HSE06-D3(BJ)//r2SCAN+rVV10 gives bis(cyclopentadienyl)dimethylhafnium adsorbed on a full inhibitor layer of trimethoxy(propyl)silane (bound by Si(nPr)(OMe)3 + H* → SiC5H13O2* + CH4O; 2.5 per nm²), less one molecule per cell, on amorphous HfO2 with 6.7 OH per nm² (1.19 nm² cell) (remark: not checked against measurements; one patch of a glass that a learned potential made) a non-dissociative adsorption energy (negative if bound) of -1.15 eV.
transition-state theory with Eckart tunneling on ωB97M-V//ωB97X-D3(BJ) predicts that the gas-phase oxidative addition RhCp + CH4 → RhH(CH3)Cp (remark: this method missed its lab check on rates; needs a change of spin, so may be far slower; may be far slower at low pressure) has a log10 of the singlet-channel reaction efficiency k/k_coll at 100 °C in the high-pressure limit of -5.7, a log10 of the singlet-channel reaction efficiency k/k_coll at 200 °C in the high-pressure limit of -5.2, a log10 of the singlet-channel reaction efficiency k/k_coll at 300 °C in the high-pressure limit of -4.9 and a log10 of the singlet-channel reaction efficiency k/k_coll at 400 °C in the high-pressure limit of -4.7.